At the r2SCAN meta-GGA level, Cl substituting for N at the (10-12) twin boundary in WC-type TaN (one solute atom per 0.69 nm²) (remark: not checked against measurements) shows an impurity segregation energy at the most favourable site with respect to a substitutional lattice site in bulk TaN (negative = exothermic) of -2.67 eV.